Computed values

diamond-cubic Ge (Fd-3m) with 3.12% of its atoms replaced by Tl (1.4×10²¹ cm⁻³), periodically doped with neutral impurities, r2SCAN cell parameters from before doping, excluding SOC, CB edge read at the L point by HSE06 on r²SCAN geometries (remark: not checked against measurements) => change in energy on doping of the lowest level arising from the conduction band edge splitting 0.035 eV, spectral weight of the lowest sublevel of the split CBM 72 %, doping-induced shift of the second-lowest level of the split conduction band edge 0.270 eV, unfolded spectral weight of the second-lowest component of the split conduction band minimum 21 %
InAs (F-43m) with O on 6.25% of the As sites (1.1×10²¹ cm⁻³), periodic array of neutral dopants, at the undoped r2SCAN+rVV10 lattice, no spin-orbit coupling by r²SCAN (remark: not checked against measurements; its carriers are neither clearly free nor bound; the conduction band edge is ill-defined) => change in energy on doping of the lowest level arising from the conduction band edge splitting -0.787 eV, spectral weight of the lowest sublevel of the split CBM 71 %, doping-induced shift of the second-lowest level of the split conduction band edge 1.458 eV, unfolded spectral weight of the second-lowest component of the split conduction band minimum 23 %
4H-SiC (P63mc) with B on 2.08% of the Si sites (1.0×10²¹ cm⁻³), periodic array of neutral dopants, site beside 4 C (hexagonal), at the undoped r2SCAN lattice, site symmetry 3m, no spin-orbit coupling by HSE06 on r²SCAN geometries (remark: not checked against measurements; another form is close in energy, and other methods may prefer it) => change in energy on doping of the lowest level arising from the conduction band edge splitting 0.078 eV, spectral weight of the lowest sublevel of the split CBM 91 %, doping-induced shift of the second-lowest level of the split conduction band edge 0.240 eV, unfolded spectral weight of the second-lowest component of the split conduction band minimum 8 %
InAs (F-43m) with Si on 3.7% of the In sites (6.6×10²⁰ cm⁻³), periodic array of neutral dopants, at the undoped r2SCAN+rVV10 lattice, no spin-orbit coupling by LAK on r²SCAN geometries (remark: not checked against measurements) => change in energy on doping of the lowest level arising from the conduction band edge splitting -0.188 eV, spectral weight of the lowest sublevel of the split CBM 88 %, doping-induced shift of the second-lowest level of the split conduction band edge 0.724 eV, unfolded spectral weight of the second-lowest component of the split conduction band minimum 10 %
diamond-cubic Ge (Fd-3m) with 3.12% of its atoms replaced by P (1.4×10²¹ cm⁻³), periodically doped with neutral impurities, r2SCAN cell parameters from before doping, excluding SOC, CB edge read at the L point by HSE06 on r²SCAN geometries (remark: not checked against measurements) => change in energy on doping of the lowest level arising from the conduction band edge splitting -0.372 eV, spectral weight of the lowest sublevel of the split CBM 23 %, doping-induced shift of the second-lowest level of the split conduction band edge -0.092 eV, unfolded spectral weight of the second-lowest component of the split conduction band minimum 73 %
Ta-doped β-Ga2O3 (C2/m, 2.5% of Ga sites substituted, 9.5×10²⁰ cm⁻³), neutral impurity under periodic boundary conditions, site surrounded by 6 O, cell held at the undoped r2SCAN lattice, without spin-orbit coupling by TASK on r²SCAN geometries (remark: not checked against measurements) => energy change from undoped to doped crystal for the lowest majority-spin sublevel of the conduction band minimum -0.468 eV, share of spectral weight held by the lowest level resulting from the splitting of the majority-spin CBM 7 %, change in energy on doping of the second-lowest component of the split majority-spin conduction band edge 0.013 eV, spectral weight of the second-lowest level into which the conduction band edge splits (majority spin) 92 %
4H-SiC (space group P6₃mc) in which Te replaces 2.78% of the Si atoms (1.3×10²¹ cm⁻³), neutral dopants periodically arranged on quasi-cubic sites (4 C neighbors, C_s symmetry), undoped lattice constants from r2SCAN, SOC omitted by HSE06 on r²SCAN geometries (remark: not checked against measurements; another form is close in energy, and other methods may prefer it; the conduction band edge is ill-defined) => change in energy on doping of the lowest level arising from the conduction band edge splitting -1.129 eV, spectral weight of the lowest sublevel of the split CBM 32 %, doping-induced shift of the second-lowest level of the split conduction band edge -0.109 eV, unfolded spectral weight of the second-lowest component of the split conduction band minimum 9 %, shift ΔE of the third-lowest CBM-derived level upon doping 0.222 eV, spectral weight of the third-lowest level into which the conduction band edge splits 54 %
1.5×10²¹ cm⁻³ Te-doped Si3Ge (P-4m2 host, Ge-site dopant fraction 12.5%), atomically ordered alloy, neutral dopants on a regular lattice, r2SCAN cell of the dopant-free crystal, SOC off by HSE06 on r²SCAN geometries (remark: not checked against measurements) => change in energy on doping of the lowest level arising from the conduction band edge splitting -0.666 eV, spectral weight of the lowest sublevel of the split CBM 78 %, doping-induced shift of the second-lowest level of the split conduction band edge 0.206 eV, unfolded spectral weight of the second-lowest component of the split conduction band minimum 19 %
SnO2 (P42/mnm) with W on 4.17% of the Sn sites (1.1×10²¹ cm⁻³), periodic array of neutral dopants, at the undoped r2SCAN lattice, no spin-orbit coupling by r²SCAN (remark: not checked against measurements; dopant states pin the Fermi level, so the carrier count is an estimate) => energy change from undoped to doped crystal for the lowest majority-spin sublevel of the conduction band minimum -0.173 eV, share of spectral weight held by the lowest level resulting from the splitting of the majority-spin CBM 15 %, change in energy on doping of the second-lowest component of the split majority-spin conduction band edge 0.108 eV, spectral weight of the second-lowest level into which the conduction band edge splits (majority spin) 81 %
bismuth-doped SnO2 (space group P42/mnm) with 6.25% of the tin substituted (1.7×10²¹ dopant atoms/cm³), periodic dopants in charge state q = 0, undoped lattice parameters from r2SCAN, w/o SOC by TASK on r²SCAN geometries (remark: not checked against measurements; its carriers are neither clearly free nor bound; the conduction band edge is ill-defined) => energy change from undoped to doped crystal for the lowest majority-spin sublevel of the conduction band minimum -1.464 eV, share of spectral weight held by the lowest level resulting from the splitting of the majority-spin CBM 46 %, change in energy on doping of the second-lowest component of the split majority-spin conduction band edge 0.788 eV, spectral weight of the second-lowest level into which the conduction band edge splits (majority spin) 52 %
2H-WS2 (P63/mmc) with Cl on 2.08% of the S sites (7.7×10²⁰ cm⁻³), bulk layered crystal, periodic array of neutral dopants, at the undoped r2SCAN+rVV10 lattice, no spin-orbit coupling by LAK on r²SCAN+rVV10 geometries (remark: not checked against measurements; its carriers are neither clearly free nor bound) => energy change from undoped to doped crystal for the lowest majority-spin sublevel of the conduction band minimum -0.281 eV, share of spectral weight held by the lowest level resulting from the splitting of the majority-spin CBM 22 %, change in energy on doping of the second-lowest component of the split majority-spin conduction band edge -0.098 eV, spectral weight of the second-lowest level into which the conduction band edge splits (majority spin) 16 %, shift on doping of the third-lowest level into which the conduction band edge splits (majority spin) -0.047 eV, spectral weight of the third-lowest level into which the conduction band edge splits (majority spin) 25 %
4H-SiC (space group P6₃mc) in which Ge replaces 6.25% of the C atoms (3.0×10²¹ cm⁻³), neutral impurity under periodic boundary conditions, hexagonal-layer site surrounded by 4 Si, site-symmetry group 3m, cell held at the undoped r2SCAN lattice, without spin-orbit coupling by LAK on r²SCAN geometries (remark: not checked against measurements; another form is close in energy, and other methods may prefer it; the conduction band edge is ill-defined) => change in energy on doping of the lowest level arising from the conduction band edge splitting -0.610 eV, spectral weight of the lowest sublevel of the split CBM 21 %, doping-induced shift of the second-lowest level of the split conduction band edge -0.182 eV, unfolded spectral weight of the second-lowest component of the split conduction band minimum 9 %, shift ΔE of the third-lowest CBM-derived level upon doping 0.127 eV, spectral weight of the third-lowest level into which the conduction band edge splits 62 %
4H-SiC (P63mc) with Ga on 6.25% of the Si sites (3.0×10²¹ cm⁻³), periodic array of neutral dopants, site beside 4 C (hexagonal), at the undoped r2SCAN lattice, site symmetry 3m, no spin-orbit coupling by TASK on r²SCAN geometries (remark: not checked against measurements; another form is close in energy, and other methods may prefer it; its carriers are neither clearly free nor bound) => change in energy on doping of the lowest level arising from the conduction band edge splitting 0.061 eV, spectral weight of the lowest sublevel of the split CBM 26 %, doping-induced shift of the second-lowest level of the split conduction band edge 0.151 eV, unfolded spectral weight of the second-lowest component of the split conduction band minimum 47 %, shift ΔE of the third-lowest CBM-derived level upon doping 0.474 eV, spectral weight of the third-lowest level into which the conduction band edge splits 17 %
4H-SiC (space group P6₃mc) in which N replaces 2.08% of the Si atoms (1.0×10²¹ cm⁻³), neutral impurity under periodic boundary conditions, hexagonal-layer site surrounded by 4 C, site-symmetry group 3m, cell held at the undoped r2SCAN lattice, without spin-orbit coupling by r²SCAN (remark: not checked against measurements; another form is close in energy, and other methods may prefer it) => energy change from undoped to doped crystal for the lowest majority-spin sublevel of the conduction band minimum -0.114 eV, share of spectral weight held by the lowest level resulting from the splitting of the majority-spin CBM 21 %, change in energy on doping of the second-lowest component of the split majority-spin conduction band edge 0.084 eV, spectral weight of the second-lowest level into which the conduction band edge splits (majority spin) 65 %, shift on doping of the third-lowest level into which the conduction band edge splits (majority spin) 0.128 eV, spectral weight of the third-lowest level into which the conduction band edge splits (majority spin) 9 %
germanium (space group Fd-3m) substitutionally doped with aluminum to 3.4×10²⁰ atoms/cm³ (0.781 atomic percent), periodically doped with neutral impurities, r2SCAN cell parameters from before doping, excluding SOC, CB edge read at the L point by TASK on r²SCAN geometries (remark: not checked against measurements) => change in energy on doping of the lowest level arising from the conduction band edge splitting 0.019 eV, spectral weight of the lowest sublevel of the split CBM 75 %, doping-induced shift of the second-lowest level of the split conduction band edge 0.093 eV, unfolded spectral weight of the second-lowest component of the split conduction band minimum 20 %
4H-SiC (space group P6₃mc) in which Sn replaces 2.08% of the C atoms (1.0×10²¹ cm⁻³), neutral impurity under periodic boundary conditions, hexagonal-layer site surrounded by 4 Si, site-symmetry group 3m, cell held at the undoped r2SCAN lattice, without spin-orbit coupling by TASK on r²SCAN geometries (remark: not checked against measurements; another form is close in energy, and other methods may prefer it) => change in energy on doping of the lowest level arising from the conduction band edge splitting -0.286 eV, spectral weight of the lowest sublevel of the split CBM 27 %, doping-induced shift of the second-lowest level of the split conduction band edge 0.050 eV, unfolded spectral weight of the second-lowest component of the split conduction band minimum 68 %
2H-MoSe2 (P63/mmc) with 12.5% of the Mo atoms replaced by Nb (2.0×10²¹ cm⁻³), bulk layered compound, periodic impurities in the neutral charge state, lattice vectors from r2SCAN+rVV10 before doping, SOC off by HSE06 on r²SCAN+rVV10 geometries (remark: not checked against measurements) => energy shift of the lowest minority-spin split CBM level relative to the undoped host 0.086 eV, spectral weight w of the lowest-lying sublevel of the minority-spin conduction-band edge 82 %, doping-induced shift of the second-lowest level of the split conduction band edge (minority spin) 0.211 eV, spectral weight of the second-lowest CBM-derived level (minority spin) 12 %
R3m-phase InGaZnO4 doped on the Zn site at Sb/(Sb + Zn) = 25 at.% (3.1×10²¹ Sb atoms/cm³), crystalline, separate Ga and Zn layers, periodic dopants (q = 0, site sym. m), undoped r2SCAN cell, w/o SOC by r²SCAN (remark: not checked against measurements; its carriers are neither clearly free nor bound; the conduction band edge is ill-defined) => change in energy on doping of the lowest level arising from the conduction band edge splitting -1.378 eV, spectral weight of the lowest sublevel of the split CBM 51 %, doping-induced shift of the second-lowest level of the split conduction band edge 0.938 eV, unfolded spectral weight of the second-lowest component of the split conduction band minimum 44 %
3C-SiC (F-43m) with As on 6.25% of the C sites (3.0×10²¹ cm⁻³), periodic array of neutral dopants, at the undoped r2SCAN lattice, no spin-orbit coupling by LAK on r²SCAN geometries (remark: not checked against measurements) => change in energy on doping of the lowest level arising from the conduction band edge splitting -0.979 eV, spectral weight of the lowest sublevel of the split CBM 32 %, doping-induced shift of the second-lowest level of the split conduction band edge 0.049 eV, unfolded spectral weight of the second-lowest component of the split conduction band minimum 66 %
4H-SiC (P63mc) with In on 2.78% of the C sites (1.3×10²¹ cm⁻³), periodic array of neutral dopants, site beside 4 Si (hexagonal), at the undoped r2SCAN lattice, site symmetry 3m, no spin-orbit coupling by HSE06 on r²SCAN geometries (remark: not checked against measurements; another form is close in energy, and other methods may prefer it) => energy shift of the lowest minority-spin split CBM level relative to the undoped host -0.003 eV, spectral weight w of the lowest-lying sublevel of the minority-spin conduction-band edge 78 %, doping-induced shift of the second-lowest level of the split conduction band edge (minority spin) 0.166 eV, spectral weight of the second-lowest CBM-derived level (minority spin) 10 %
2H-WS2 (P63/mmc) with Br on 6.25% of the S sites (2.3×10²¹ cm⁻³), bulk layered crystal, periodic array of neutral dopants, at the undoped r2SCAN+rVV10 lattice, no spin-orbit coupling by HSE06 on r²SCAN+rVV10 geometries (remark: not checked against measurements) => change in energy on doping of the lowest level arising from the conduction band edge splitting -0.620 eV, spectral weight of the lowest sublevel of the split CBM 24 %, doping-induced shift of the second-lowest level of the split conduction band edge -0.348 eV, unfolded spectral weight of the second-lowest component of the split conduction band minimum 26 %, shift ΔE of the third-lowest CBM-derived level upon doping -0.151 eV, spectral weight of the third-lowest level into which the conduction band edge splits 29 %
germanium (space group Fd-3m) substitutionally doped with arsenic to 8.1×10²⁰ atoms/cm³ (1.85 atomic percent), periodically doped with neutral impurities, r2SCAN cell parameters from before doping, excluding SOC, CB edge read at the L point by HSE06 on r²SCAN geometries (remark: not checked against measurements) => change in energy on doping of the lowest level arising from the conduction band edge splitting -0.159 eV, spectral weight of the lowest sublevel of the split CBM 91 %, doping-induced shift of the second-lowest level of the split conduction band edge 0.489 eV, unfolded spectral weight of the second-lowest component of the split conduction band minimum 8 %
diamond:N (Fd-3m host, 0.781% N occupancy of the C sites, 1.4×10²¹ dopants per cm³), periodically repeated neutral impurity with 3m point symmetry, at the pure host's r2SCAN lattice constants, SOC not included by r²SCAN (remark: not checked against measurements) => energy shift of the lowest minority-spin split CBM level relative to the undoped host -0.270 eV, spectral weight w of the lowest-lying sublevel of the minority-spin conduction-band edge 34 %, doping-induced shift of the second-lowest level of the split conduction band edge (minority spin) -0.044 eV, spectral weight of the second-lowest CBM-derived level (minority spin) 48 %, shift on doping of the third-lowest level into which the conduction band edge splits (minority spin) 0.443 eV, spectral weight of the third-lowest level into which the conduction band edge splits (minority spin) 15 %
4H-SiC (space group P6₃mc) in which In replaces 6.25% of the Si atoms (3.0×10²¹ cm⁻³), neutral impurity under periodic boundary conditions, hexagonal-layer site surrounded by 4 C, site-symmetry group 3m, cell held at the undoped r2SCAN lattice, without spin-orbit coupling by TASK on r²SCAN geometries (remark: not checked against measurements; another form is close in energy, and other methods may prefer it; its carriers are neither clearly free nor bound) => energy shift of the lowest minority-spin split CBM level relative to the undoped host -0.029 eV, spectral weight w of the lowest-lying sublevel of the minority-spin conduction-band edge 24 %, doping-induced shift of the second-lowest level of the split conduction band edge (minority spin) 0.159 eV, spectral weight of the second-lowest CBM-derived level (minority spin) 38 %, shift on doping of the third-lowest level into which the conduction band edge splits (minority spin) 0.482 eV, spectral weight of the third-lowest level into which the conduction band edge splits (minority spin) 22 %
SnO2 (P42/mnm) with As on 6.25% of the Sn sites (1.7×10²¹ cm⁻³), periodic array of neutral dopants, at the undoped r2SCAN lattice, no spin-orbit coupling by TASK on r²SCAN geometries (remark: not checked against measurements) => change in energy on doping of the lowest level arising from the conduction band edge splitting -0.585 eV, spectral weight of the lowest sublevel of the split CBM 83 %, doping-induced shift of the second-lowest level of the split conduction band edge 1.862 eV, unfolded spectral weight of the second-lowest component of the split conduction band minimum 14 %
F-43m phase of SiGe with N-for-Si substitution at 6.25% of the Si positions (doping level 1.5×10²¹ cm⁻³), atomically ordered alloy, neutral dopants on a regular lattice, r2SCAN cell of the dopant-free crystal, SOC off by r²SCAN (remark: not checked against measurements; the conduction band edge is ill-defined) => change in energy on doping of the lowest level arising from the conduction band edge splitting -0.376 eV, spectral weight of the lowest sublevel of the split CBM 25 %, doping-induced shift of the second-lowest level of the split conduction band edge 0.147 eV, unfolded spectral weight of the second-lowest component of the split conduction band minimum 69 %
Se-substituted GaAs (F-43m, 3.12% Se occupancy on the As site, 6.9×10²⁰ cm⁻³), periodic dopants in charge state q = 0, undoped lattice parameters from r2SCAN, w/o SOC by HSE06 on r²SCAN geometries (remark: not checked against measurements) => change in energy on doping of the lowest level arising from the conduction band edge splitting -0.127 eV, spectral weight of the lowest sublevel of the split CBM 91 %, doping-induced shift of the second-lowest level of the split conduction band edge 0.225 eV, unfolded spectral weight of the second-lowest component of the split conduction band minimum 8 %
C-substituted InAs (F-43m, 3.7% C occupancy on the In site, 6.6×10²⁰ cm⁻³), periodic doping, neutral charge state, lattice vectors held at pristine r2SCAN+rVV10 values, SOC off by r²SCAN (remark: not checked against measurements; its carriers are neither clearly free nor bound; the conduction band edge is ill-defined) => change in energy on doping of the lowest level arising from the conduction band edge splitting -0.676 eV, spectral weight of the lowest sublevel of the split CBM 51 %, doping-induced shift of the second-lowest level of the split conduction band edge 0.532 eV, unfolded spectral weight of the second-lowest component of the split conduction band minimum 45 %
germanium (space group Fd-3m) substitutionally doped with arsenic to 3.4×10²⁰ atoms/cm³ (0.781 atomic percent), periodically doped with neutral impurities, r2SCAN cell parameters from before doping, excluding SOC, CB edge read at the L point by HSE06 on r²SCAN geometries (remark: not checked against measurements) => change in energy on doping of the lowest level arising from the conduction band edge splitting -0.281 eV, spectral weight of the lowest sublevel of the split CBM 12 %, doping-induced shift of the second-lowest level of the split conduction band edge -0.037 eV, unfolded spectral weight of the second-lowest component of the split conduction band minimum 84 %
N-substituted 2H-MoSe2 (P63/mmc, 2.08% of Se replaced, N_N = 6.7×10²⁰ cm⁻³), bulk layered compound, periodic impurities in the neutral charge state, lattice vectors from r2SCAN+rVV10 before doping, SOC off by r²SCAN on r²SCAN+rVV10 geometries (remark: not checked against measurements; its carriers are neither clearly free nor bound) => energy shift of the lowest minority-spin split CBM level relative to the undoped host 0.023 eV, spectral weight w of the lowest-lying sublevel of the minority-spin conduction-band edge 59 %, doping-induced shift of the second-lowest level of the split conduction band edge (minority spin) 0.100 eV, spectral weight of the second-lowest CBM-derived level (minority spin) 19 %, shift on doping of the third-lowest level into which the conduction band edge splits (minority spin) 0.182 eV, spectral weight of the third-lowest level into which the conduction band edge splits (minority spin) 7 %
4H-SiC (P63mc) with Sn on 2.78% of the C sites (1.3×10²¹ cm⁻³), periodic array of neutral dopants, site beside 4 Si (hexagonal), at the undoped r2SCAN lattice, site symmetry 3m, no spin-orbit coupling by LAK on r²SCAN geometries (remark: not checked against measurements; another form is close in energy, and other methods may prefer it) => change in energy on doping of the lowest level arising from the conduction band edge splitting -0.135 eV, spectral weight of the lowest sublevel of the split CBM 81 %, doping-induced shift of the second-lowest level of the split conduction band edge 0.078 eV, unfolded spectral weight of the second-lowest component of the split conduction band minimum 10 %
2H-MoTe2 (P63/mmc) with 6.25% of the Te atoms replaced by P (1.6×10²¹ cm⁻³), bulk layered compound, periodic impurities in the neutral charge state, lattice vectors from r2SCAN+rVV10 before doping, SOC off by TASK on r²SCAN+rVV10 geometries (remark: not checked against measurements; its carriers are neither clearly free nor bound) => change in energy on doping of the lowest level arising from the conduction band edge splitting -0.041 eV, spectral weight of the lowest sublevel of the split CBM 18 %, doping-induced shift of the second-lowest level of the split conduction band edge 0.076 eV, unfolded spectral weight of the second-lowest component of the split conduction band minimum 8 %, shift ΔE of the third-lowest CBM-derived level upon doping 0.124 eV, spectral weight of the third-lowest level into which the conduction band edge splits 63 %